Relaxed structures from a DFT study of SiMe2(NMe2)2 adsorbed on bare Cu(100)

They can include metastable forms and reference structures, such as a clean host or a free molecule. Learned potentials proposed many of the starting structures, and made any amorphous part.

A slab (C6Cu64H18N2Si), relaxed in r2SCAN+rVV10 with the first 32 atoms held:
91
Lattice="10.07 0 0 0 10.07 0 0 0 26" pbc="T T F"
Cu 1.259 1.259 5
Cu 3.776 1.259 5
Cu 6.294 1.259 5
Cu 8.811 1.259 5
Cu 1.259 3.776 5
Cu 3.776 3.776 5
Cu 6.294 3.776 5
Cu 8.811 3.776 5
Cu 1.259 6.294 5
Cu 3.776 6.294 5
Cu 6.294 6.294 5
Cu 8.811 6.294 5
Cu 1.259 8.811 5
Cu 3.776 8.811 5
Cu 6.294 8.811 5
Cu 8.811 8.811 5
Cu 0 0 6.78
Cu 2.518 0 6.78
Cu 5.035 0 6.78
Cu 7.553 0 6.78
Cu 0 2.518 6.78
Cu 2.518 2.518 6.78
Cu 5.035 2.518 6.78
Cu 7.553 2.518 6.78
Cu 0 5.035 6.78
Cu 2.518 5.035 6.78
Cu 5.035 5.035 6.78
Cu 7.553 5.035 6.78
Cu 0 7.553 6.78
Cu 2.518 7.553 6.78
Cu 5.035 7.553 6.78
Cu 7.553 7.553 6.78
Cu 6.283 6.294 8.545
Cu 8.825 6.294 8.548
Cu 1.254 1.259 8.552
Cu 3.777 1.259 8.553
Cu 6.334 1.259 8.636
Cu 8.771 1.259 8.635
Cu 6.311 3.747 8.597
Cu 8.794 3.749 8.595
Cu 1.262 3.782 8.56
Cu 3.777 3.784 8.561
Cu 1.271 6.294 8.562
Cu 3.765 6.294 8.563
Cu 1.26 8.807 8.56
Cu 3.775 8.804 8.561
Cu 6.309 8.841 8.596
Cu 8.792 8.839 8.596
Cu 0.031 -0.001 10.282
Cu 2.513 0.003 10.297
Cu 4.992 0.005 10.278
Cu 0.035 2.519 10.28
Cu 2.517 2.515 10.298
Cu 4.996 2.513 10.28
Cu 0.009 5.041 10.279
Cu 2.52 5.032 10.312
Cu 5.036 5.044 10.285
Cu 7.549 5.071 10.264
Cu 0.008 7.549 10.282
Cu 5.035 7.544 10.284
Cu 7.548 7.516 10.265
Cu 2.519 7.556 10.312
Cu 7.56 2.539 10.52
Cu 7.554 10.048 10.52
H 0.329 1.201 12.564
H 5.823 4 12.603
H 7.962 4.785 12.65
H 5.724 8.656 12.593
H 7.83 7.783 12.652
H 5.382 0.296 12.834
N 7.498 2.733 12.759
H 9.376 3.737 12.756
H 9.283 8.773 12.779
N 7.449 9.853 12.757
H 5.412 2.31 12.868
C 6.117 3.095 13.145
C 8.36 3.88 13.126
C 8.258 8.672 13.134
C 6.049 9.554 13.129
Si 8.093 1.247 13.548
C 9.947 1.211 13.563
H 0.229 0.324 14.095
H 0.266 2.083 14.092
H 6.035 3.293 14.221
H 8.377 4.047 14.214
H 8.254 8.504 14.222
H 5.946 9.371 14.206
C 7.512 1.253 15.329
H 6.429 1.281 15.443
H 7.877 0.361 15.846
H 7.925 2.118 15.856

A slab (C6Cu64H18N2Si), relaxed in r2SCAN+rVV10 with the first 32 atoms held:
91
Lattice="10.07 0 0 0 10.07 0 0 0 26" pbc="T T F"
Cu 1.259 1.259 5
Cu 3.776 1.259 5
Cu 6.294 1.259 5
Cu 8.811 1.259 5
Cu 1.259 3.776 5
Cu 3.776 3.776 5
Cu 6.294 3.776 5
Cu 8.811 3.776 5
Cu 1.259 6.294 5
Cu 3.776 6.294 5
Cu 6.294 6.294 5
Cu 8.811 6.294 5
Cu 1.259 8.811 5
Cu 3.776 8.811 5
Cu 6.294 8.811 5
Cu 8.811 8.811 5
Cu 0 0 6.78
Cu 2.518 0 6.78
Cu 5.035 0 6.78
Cu 7.553 0 6.78
Cu 0 2.518 6.78
Cu 2.518 2.518 6.78
Cu 5.035 2.518 6.78
Cu 7.553 2.518 6.78
Cu 0 5.035 6.78
Cu 2.518 5.035 6.78
Cu 5.035 5.035 6.78
Cu 7.553 5.035 6.78
Cu 0 7.553 6.78
Cu 2.518 7.553 6.78
Cu 5.035 7.553 6.78
Cu 7.553 7.553 6.78
Cu 8.828 3.761 8.549
Cu 8.822 1.241 8.562
Cu 1.258 1.26 8.569
Cu 3.766 1.274 8.56
Cu 6.295 1.26 8.554
Cu 1.278 3.767 8.562
Cu 3.806 3.806 8.609
Cu 6.28 3.796 8.59
Cu 1.257 6.293 8.555
Cu 3.797 6.281 8.591
Cu 6.294 6.293 8.609
Cu 8.792 6.31 8.591
Cu 1.242 8.821 8.561
Cu 3.761 8.825 8.552
Cu 6.305 8.79 8.591
Cu 8.781 8.783 8.608
Cu 2.516 0.002 10.303
Cu 5.03 0.029 10.282
Cu 7.545 0.006 10.289
Cu 0.002 2.517 10.308
Cu 2.52 2.517 10.307
Cu 5.037 2.51 10.29
Cu 7.565 2.491 10.278
Cu 0.028 5.024 10.282
Cu 2.514 5.044 10.292
Cu 7.621 4.972 10.267
Cu 0.003 7.551 10.293
Cu 2.485 7.557 10.283
Cu 4.971 7.612 10.275
Cu 0.001 10.068 10.308
Cu 5.111 5.111 10.499
Cu 7.47 7.48 10.499
H 4.238 8.283 12.499
H 5.686 3.084 12.635
H 9.478 7.058 12.658
H 3.57 3.946 12.78
H 7.126 4.069 12.828
N 5.294 5.154 12.755
H 3.232 5.678 12.797
N 7.389 7.337 12.759
H 8.502 9.125 12.77
H 6.753 9.367 12.774
H 8.571 5.568 12.866
C 6.087 3.968 13.146
C 3.897 4.906 13.188
C 8.614 6.615 13.168
C 7.558 8.751 13.176
Si 5.896 6.671 13.499
C 4.556 7.955 13.496
H 3.672 7.571 14.01
H 4.891 8.841 14.04
H 6.046 3.791 14.228
H 3.806 4.864 14.284
H 8.781 6.682 14.251
H 7.589 8.856 14.271
C 6.293 6.289 15.292
H 7.074 5.541 15.425
H 5.399 5.928 15.808
H 6.614 7.197 15.808

A slab (C6Cu64H18N2Si), relaxed in rev-vdW-DF2 with the first 32 atoms held:
91
Lattice="10.204 0 0 0 10.204 0 0 0 26.3458" pbc="T T F"
Cu 1.276 1.276 5.066
Cu 3.826 1.276 5.066
Cu 6.378 1.276 5.066
Cu 8.928 1.276 5.066
Cu 1.276 3.826 5.066
Cu 3.826 3.826 5.066
Cu 6.378 3.826 5.066
Cu 8.928 3.826 5.066
Cu 1.276 6.378 5.066
Cu 3.826 6.378 5.066
Cu 6.378 6.378 5.066
Cu 8.928 6.378 5.066
Cu 1.276 8.928 5.066
Cu 3.826 8.928 5.066
Cu 6.378 8.928 5.066
Cu 8.928 8.928 5.066
Cu 0 0 6.87
Cu 2.551 0 6.87
Cu 5.102 0 6.87
Cu 7.653 0 6.87
Cu 0 2.551 6.87
Cu 2.551 2.551 6.87
Cu 5.102 2.551 6.87
Cu 7.653 2.551 6.87
Cu 0 5.102 6.87
Cu 2.551 5.102 6.87
Cu 5.102 5.102 6.87
Cu 7.653 5.102 6.87
Cu 0 7.653 6.87
Cu 2.551 7.653 6.87
Cu 5.102 7.653 6.87
Cu 7.653 7.653 6.87
Cu 1.272 1.276 8.662
Cu 3.826 1.276 8.661
Cu 6.421 1.276 8.747
Cu 8.887 1.276 8.747
Cu 1.279 3.832 8.669
Cu 3.826 3.835 8.671
Cu 6.396 3.796 8.707
Cu 8.91 3.798 8.706
Cu 1.287 6.378 8.673
Cu 3.816 6.377 8.675
Cu 6.366 6.377 8.654
Cu 8.942 6.378 8.656
Cu 1.278 8.924 8.67
Cu 3.825 8.92 8.67
Cu 6.394 8.959 8.706
Cu 8.909 8.957 8.706
Cu 2.547 0.003 10.432
Cu 5.061 0.006 10.405
Cu 2.551 2.549 10.433
Cu 5.065 2.546 10.408
Cu 0.035 2.552 10.411
Cu 0.007 5.107 10.413
Cu 2.554 5.099 10.447
Cu 5.104 5.108 10.42
Cu 7.649 5.136 10.394
Cu 0.006 7.65 10.415
Cu 5.103 7.647 10.419
Cu 7.648 7.618 10.394
Cu 2.553 7.656 10.447
Cu 0.03 10.203 10.413
Cu 7.663 2.57 10.665
Cu 7.656 10.184 10.664
H 0.309 1.228 12.722
H 5.912 4.023 12.793
H 8.059 4.822 12.826
H 7.945 7.918 12.826
H 5.827 8.791 12.781
H 5.484 0.309 13.028
H 5.51 2.317 13.049
N 7.602 2.76 12.957
H 9.485 3.775 12.955
H 9.406 8.915 12.969
N 7.559 9.995 12.955
C 6.212 3.111 13.336
C 8.459 3.917 13.318
C 8.372 8.808 13.323
C 6.155 9.694 13.323
C 10.076 1.236 13.736
Si 8.212 1.265 13.745
H 0.238 0.343 14.265
H 0.268 2.116 14.265
H 6.119 3.307 14.421
H 8.469 4.099 14.412
H 8.366 8.625 14.417
H 6.046 9.506 14.408
C 7.651 1.273 15.543
H 6.56 1.289 15.671
H 8.036 0.381 16.062
H 8.062 2.152 16.064

A slab (C6Cu64H18N2Si), relaxed in vdW-DF2 with the first 32 atoms held:
91
Lattice="10.6168 0 0 0 10.6168 0 0 0 27.4118" pbc="T T F"
Cu 1.327 1.327 5.271
Cu 3.981 1.327 5.271
Cu 6.636 1.327 5.271
Cu 9.289 1.327 5.271
Cu 1.327 3.981 5.271
Cu 3.981 3.981 5.271
Cu 6.636 3.981 5.271
Cu 9.289 3.981 5.271
Cu 1.327 6.636 5.271
Cu 3.981 6.636 5.271
Cu 6.636 6.636 5.271
Cu 9.289 6.636 5.271
Cu 1.327 9.289 5.271
Cu 3.981 9.289 5.271
Cu 6.636 9.289 5.271
Cu 9.289 9.289 5.271
Cu 0 0 7.148
Cu 2.655 0 7.148
Cu 5.308 0 7.148
Cu 7.963 0 7.148
Cu 0 2.655 7.148
Cu 2.655 2.655 7.148
Cu 5.308 2.655 7.148
Cu 7.963 2.655 7.148
Cu 0 5.308 7.148
Cu 2.655 5.308 7.148
Cu 5.308 5.308 7.148
Cu 7.963 5.308 7.148
Cu 0 7.963 7.148
Cu 2.655 7.963 7.148
Cu 5.308 7.963 7.148
Cu 7.963 7.963 7.148
Cu 1.326 1.327 9.013
Cu 3.978 1.329 9.01
Cu 1.333 3.987 9.019
Cu 3.982 3.989 9.021
Cu 1.338 6.637 9.024
Cu 3.974 6.635 9.026
Cu 6.625 6.635 9.007
Cu 9.302 6.636 9.009
Cu 1.329 9.285 9.019
Cu 3.979 9.282 9.019
Cu 6.671 1.328 9.082
Cu 9.257 1.327 9.081
Cu 6.652 3.956 9.053
Cu 9.274 3.958 9.051
Cu 6.65 9.315 9.052
Cu 9.272 9.314 9.052
Cu 2.651 0.001 10.846
Cu 5.271 0.005 10.813
Cu 5.277 2.65 10.821
Cu 0.032 2.658 10.82
Cu 2.656 2.654 10.848
Cu 0.009 5.314 10.829
Cu 5.31 5.312 10.839
Cu 7.961 5.337 10.812
Cu 7.959 7.933 10.811
Cu 0.006 7.96 10.834
Cu 5.308 7.958 10.836
Cu 0.026 10.614 10.824
Cu 2.657 5.307 10.858
Cu 2.656 7.965 10.858
Cu 7.971 2.66 11.012
Cu 7.963 10.61 11.014
H 0.167 1.211 13.384
H 6.272 4.09 13.48
H 8.453 4.855 13.458
H 8.177 8.383 13.463
H 6.069 9.324 13.45
H 5.778 0.416 13.749
N 7.947 2.815 13.746
H 9.847 3.798 13.658
H 9.651 9.319 13.695
N 7.84 10.459 13.737
H 5.845 2.417 13.815
C 8.835 3.99 14.008
C 8.618 9.214 14.022
C 6.401 10.186 14.033
C 6.544 3.212 14.07
C 10.413 1.23 14.413
Si 8.534 1.303 14.515
H 0.17 0.337 14.919
H 0.241 2.094 14.912
H 6.422 3.464 15.134
H 8.867 4.258 15.077
H 8.601 8.947 15.091
H 6.233 9.962 15.097
C 8.036 1.317 16.349
H 6.955 1.357 16.499
H 8.406 0.419 16.855
H 8.472 2.181 16.86
